crystal, case, theory, remark, result
amorphous 3:1:1 indium-gallium-zinc oxide, "O atom (bonded to 2 In and 2 Zn; 3.89 Å from the defect) at an O vacancy (charge +2; the missing O was bonded to 3 In; nearest metals In at 2.1 Å, In at 2.2 Å, In at 2.3 Å, In at 3.2 Å and In at 3.3 Å)", LAK on r2SCAN geometries, such values missed their lab check; a learned potential made the glass, ¹⁷O quadrupolar coupling constant C_Q 2.47 MHz
the reaction SiH2F* → SiH2* + F* on Co/Si-terminated CoSi(100), -, RPBE//rev-vdW-DF2, not checked against measurements, reaction energy with each species adsorbed separately 0.34 eV
S-for-Co substitution at the B20 CoSi(001)//O-terminated α-quartz SiO₂(0001) coincidence interface, "solute coverage 1 atom per 1.54 nm², 8:7 coincidence cell, 0° rotation, SiO₂ strained 2.9% and 1.8%", r2SCAN meta-GGA, "not checked against measurements; an idealized interface, with no sites tried inside the SiO2; the partner has distorted; the host has moments that may be an artifact; the interface was relaxed in a higher electronic state; a lower, rearranged form isn't counted; the conductor would break within itself first; the fracture surfaces are metastable; the bare oxygen-rich face may have a lower form", "E_seg^FS, substitutional solute from bulk CoSi to the CoSi fracture surface (negative = bound) -7.40 eV"
"initially bare bixbyite In2O3(111), after replacing 6.8 O per nm² by S", surface unit cell of 1.78 nm², r2SCAN+rVV10, -, mean atoms-in-molecules (AIM) charge by Bader partitioning for added S with In coordination number 3 -0.88 e; average S-In distance for added S with 3 bonded In neighbors 2.492 Å